Within r2SCAN+rVV10, the reaction Si-N + H2 → Si-H + H-N of one molecule with one Si-N bond in hydrogenated amorphous silicon carbonitride (SiCN:H) with 39% H (modelled as Si36N22C28H54) (at one 1.75 Å bond picked for a low transition state, with the attacked Si bonded to 2 N and 2 C, and the leaving N to 1 H and 2 Si at angles of 108° and 115° to the bond) (remark: the glass is a bond-switching model) is found to have a ΔE_ZPE (free gas + empty glass → pre-reactive complex) of 0.04 eV.

Within r2SCAN+rVV10, the reaction Si-O + CH3OH → Si-OCH3 + H-O of one molecule with one Si-O bond in organosilicate glass (SiCOH) with CH3/Si = 2/3 (Si27C18O45H54 model) (for one representative 1.62 Å Si–O bond, attacked Si coordinated by 4 O, leaving O by 2 Si, Si–O–Si angle 145°) (remark: the glass is a bond-switching model) is found to have a ΔE_ZPE (free gas + empty glass → pre-reactive complex) of 0.05 eV, a zero-point energy (ZPE) contribution to the transition state energy, referenced to the isolated molecule and the empty glass of -0.02 eV and a ZPVE contribution to the reaction energy ΔE_r (w.r.t. the gas-phase reactant and guest-free glass) of 0.06 eV.

The reaction Si-O + HF → Si-F + H-O of one molecule with one Si-O bond in BPSG with an atomic ratio B:P:Si = 3:2:14 (modeled as Si28B6P4O75) (for cleavage of one 1.6 Å bond selected for a low transition-state energy, where the attacked Si has 4 O neighbors and the departing O has 2 Si neighbors, with an Si–O–Si angle of 138°) was studied in r2SCAN+rVV10 (remark: the glass is a bond-switching model), where its ΔE_ZPE (free gas + empty glass → pre-reactive complex) equals 0.09 eV and its ZPVE contribution to the reaction energy ΔE_r (w.r.t. the gas-phase reactant and guest-free glass) equals 0.11 eV.

The reaction Si-O + NH3 → Si-NH2 + H-O of one molecule with one Si-O bond in organosilicate glass (SiCOH) with one methyl group to three Si (modelled as Si30C10O55H30) (at one 1.62 Å bond picked for a low transition state, with the attacked Si bonded to 4 O, and the leaving O to 2 Si at an angle of 122° to the bond) was studied in r2SCAN+rVV10 (remark: the glass is a bond-switching model; the starting state may be no true minimum), where its ΔE_ZPE (free gas + empty glass → pre-reactive complex) equals 0.04 eV.

The reaction Si-Si + HF → Si-F + H-Si of one molecule with one Si-Si bond in hydrogenated amorphous silicon carbide (SiC:H) with 42% H (modelled as Si40C44H60) (at one 2.4 Å bond picked as typical, with the attacked Si bonded to 1 H, 1 C and 2 Si, and the leaving Si to 3 C and 1 Si at angles of 89°, 111° and 119° to the bond) was studied in r2SCAN+rVV10 (remark: the glass is a bond-switching model), where its ΔE_ZPE (free gas + empty glass → pre-reactive complex) equals 0.05 eV and its ZPVE contribution to the reaction energy ΔE_r (w.r.t. the gas-phase reactant and guest-free glass) equals 0.06 eV.

The reaction Si-O + HCl → Si-Cl + H-O of one molecule with one Si-O bond in amorphous SiO2 (at one 1.63 Å bond picked for a low product, with the attacked Si bonded to 4 O, and the leaving O to 2 Si at an angle of 143° to the bond) was studied in r2SCAN+rVV10 (remark: a learned potential made the glass), where its ΔE_ZPE (free gas + empty glass → pre-reactive complex) equals 0.05 eV, its zero-point energy (ZPE) contribution to the transition state energy, referenced to the isolated molecule and the empty glass equals 0.03 eV and its ZPVE contribution to the reaction energy ΔE_r (w.r.t. the gas-phase reactant and guest-free glass) equals 0.13 eV.

Within r2SCAN+rVV10, the reaction Si-C + H2 → Si-H + H-C of one molecule with one Si-C bond in a-SiOCN containing 11 at.% H (Si40O40N18C10H14 cell) (attack on Si bonded to 3 O and 1 C, cleaving one 1.98 Å bond to C that carries 2 H and 2 Si, at 101°, 102° and 140° to that bond, site chosen for low product energy) (remark: the glass is a bond-switching model) is found to have a ΔE_ZPE (free gas + empty glass → pre-reactive complex) of 0.03 eV and a ZPVE contribution to the reaction energy ΔE_r (w.r.t. the gas-phase reactant and guest-free glass) of 0.27 eV.

Within r2SCAN+rVV10, the reaction Hf-O + H2 → Hf-H + H-O of one molecule with one Hf-O bond in vitreous HfSiO4 (bond selected as typical, Hf–O distance 2.06 Å, first shell of 6 O for the attacked Hf and 3 Hf for the leaving O, Hf–O–Hf angles involving the bond 111°, 115°) (remark: a learned potential made the glass) is found to have a ΔE_ZPE (free gas + empty glass → pre-reactive complex) of 0.13 eV.